Simulation summary

compound  symmetry  case  functional  remark  result
SrZrGeO5  C2/c  Bi_Zr center, 1-in-4 replacement  PBEsol  -  total spin moment per cell 1 Bohr magnetons; maximum spin magnetic moment on a single atom 0.187 Bohr magnetons
Ba2IrO4  P4/mmm  N_O center, 1-in-16 replacement  r2SCAN  not the ground state  total spin moment per cell 9 Bohr magnetons; maximum spin magnetic moment on a single atom 1.346 Bohr magnetons
In4P2AsSb  P3m1  Zn substituting for In (next to 3 P and 1 Sb), 1 in 16  r²SCAN+D3(BJ)-ATM  doubtful: the moment doesn't fit the electron count, so bands are partly filled on this k-mesh  total spin moment per cell 0.556 Bohr magnetons; maximum spin magnetic moment on a single atom 0.077 Bohr magnetons
CoPt3  Pm-3m  Au substituting for Pt, 1 in 24  rVV10  doubtful  total spin moment per cell 21.94 Bohr magnetons
KB2SbO6  R-3  Mo_Sb center, 1-in-4 replacement  rMS-RPBEl  -  total spin moment per cell 0.999 Bohr magnetons; maximum spin magnetic moment on a single atom 0.827 Bohr magnetons
MnN4H8Cl2  C2/m  neutral Mn_Cl center, periodic cell with 30 atoms  SCAN+rVV10  -  total spin moment per cell 14 Bohr magnetons; maximum spin magnetic moment on a single atom 4.519 Bohr magnetons
CsInF3  R-3  neutral V_F center, periodic cell with 30 atoms  r²SCAN+D3(BJ)-ATM  -  total spin moment per cell 1 Bohr magnetons; maximum spin magnetic moment on a single atom 0.141 Bohr magnetons
Sc3VO7  C222_1  Mo_V center, 1-in-4 replacement  LDA  -  total spin moment per cell 1 Bohr magnetons; maximum spin magnetic moment on a single atom 0.446 Bohr magnetons
SiO2  R-3  Ga_Si center, 8.33% Ga substitution  r2SCAN  -  total spin moment per cell 1 Bohr magnetons; maximum spin magnetic moment on a single atom 0.313 Bohr magnetons
CaAl2O4  P2_1/m  Pb_Al center (site 1 of 2), 1-in-8 replacement  r2SCAN  -  total spin moment per cell 1 Bohr magnetons; maximum spin magnetic moment on a single atom 0.215 Bohr magnetons
NaCaLaF6  P3  neutral V_F center (next to 1 Ca, 8 F, 2 La and 1 Na), periodic cell with 27 atoms  r²SCAN+rVV10  -  total spin moment per cell 1 Bohr magnetons; maximum spin magnetic moment on a single atom 0.086 Bohr magnetons
HfTi2GeO8  Pmm2  N_O center (site 6 of 8), 1-in-32 replacement  r2SCAN  -  total spin moment per cell 1 Bohr magnetons; maximum spin magnetic moment on a single atom 0.719 Bohr magnetons
MnHfF6  Fm-3m  neutral Mn vacancy, 32-atom cell  r2SCAN  -  total spin moment per cell 13 Bohr magnetons; maximum spin magnetic moment on a single atom 3.860 Bohr magnetons
chalcopyrite CuGaSe2  -  Na_Ga center, 1-in-10 replacement  r2SCAN  doubtful: the moment doesn't fit the electron count, so bands are partly filled on this k-mesh  total spin moment per cell 1.177 Bohr magnetons; maximum spin magnetic moment on a single atom 0.065 Bohr magnetons
BaCaCuBiO5  P4mm  Cl_O center (4-fold site), 1-in-20 replacement  r2SCAN  doubtful  total spin moment per cell 1.298 Bohr magnetons
Ba3PAs  Cmmm  Ge_As center (4-fold site), 1-in-6 replacement  SOGGA  doubtful: the moment doesn't fit the electron count, so bands are partly filled on this k-mesh  total spin moment per cell 0.779 Bohr magnetons; maximum spin magnetic moment on a single atom 0.220 Bohr magnetons
LT-TiPtGe  -  Mo_Pt center, 1-in-8 replacement  r2SCAN  -  total spin moment per cell 4 Bohr magnetons; maximum spin magnetic moment on a single atom 0.761 Bohr magnetons
CrIr7  Fm-3m  Au_Ir center (next to 12 Ir), 1-in-28 replacement  OFR2  doubtful  total spin moment per cell 7.69 Bohr magnetons
Ba2OsHO6  Cm  La_Ba center, 1-in-10 replacement  WC  not the ground state  total spin moment per cell 5.993 Bohr magnetons; maximum spin magnetic moment on a single atom 0.764 Bohr magnetons
ZnBi2MnO6  R3  Hg substituting for Zn, 1 in 4  r2SCAN  -  total spin moment per cell 12 Bohr magnetons; maximum spin magnetic moment on a single atom 2.618 Bohr magnetons
wurtzite BeO  P6_3mc  P_O center, 4.17% P substitution  PBEsol  -  total spin moment per cell 1 Bohr magnetons; maximum spin magnetic moment on a single atom 0.286 Bohr magnetons
Ca4Sn3GeN8  R-3m  neutral Ca vacancy (site 2 of 2), 32-atom cell  DD-RSH-CAM  -  total spin moment per cell 2 Bohr magnetons; maximum spin magnetic moment on a single atom 0.290 Bohr magnetons
LaFeAl2O6  R3  F_O center (site 1 of 2), 4.17% F substitution  MS-B86bl  not the ground state  total spin moment per cell 19 Bohr magnetons; maximum spin magnetic moment on a single atom 4.030 Bohr magnetons
sulphotsumoite (Bi3Te2S)  -  Cd_Bi center (next to 3 Bi), 1-in-18 replacement  MS-B86bl  doubtful: the moment doesn't fit the electron count, so bands are partly filled on this k-mesh  total spin moment per cell 0.548 Bohr magnetons; maximum spin magnetic moment on a single atom 0.043 Bohr magnetons
In5Ga3Te4Se4  P3m1  As substituting for Se (site 2 of 4), 1 in 12  rVV10  doubtful  total spin moment per cell 0.333 Bohr magnetons; maximum spin magnetic moment on a single atom 0.058 Bohr magnetons
Mg6S5Se  C2/m  As_Se center, 1-in-6 replacement  r2SCAN  -  total spin moment per cell 1 Bohr magnetons; maximum spin magnetic moment on a single atom 0.425 Bohr magnetons
In4P3As  I2_12_12_1  Ge_As center, 1-in-4 replacement  r2SCAN  doubtful  total spin moment per cell 0.382 Bohr magnetons; maximum spin magnetic moment on a single atom 0.094 Bohr magnetons
antiperovskite Sr3NBi  -  Si_N center, 1-in-7 replacement  HSE06  doubtful  total spin moment per cell 0.500 Bohr magnetons; maximum spin magnetic moment on a single atom 0.230 Bohr magnetons
Ag2CdSnSSe3  Cm  Cr_Sn center, 1-in-4 replacement  r2SCAN  -  total spin moment per cell 2 Bohr magnetons; maximum spin magnetic moment on a single atom 2.291 Bohr magnetons
TaTe4  Cccm  Co substituting for Ta, 1 in 8  LDA  -  total spin moment per cell 1.926 Bohr magnetons; maximum spin magnetic moment on a single atom 1.301 Bohr magnetons
AgP2BiS6  P-1  As_S center (site 2 of 6), 1-in-24 replacement  PBEsol  -  total spin moment per cell 1 Bohr magnetons; maximum spin magnetic moment on a single atom 0.248 Bohr magnetons
WAlO4  C2/m  Mo_Al center, 1-in-8 replacement  PBEsol  -  total spin moment per cell 2.999 Bohr magnetons; maximum spin magnetic moment on a single atom 1.367 Bohr magnetons